crystal & symmetry & theory & computed energy band gap [eV] \\
\hline
Sr3HfGeO7 & I4mm & SCAN & 3.23 \\
Sc3Au2In & P4/mmm & OFR2 & 0.00 \\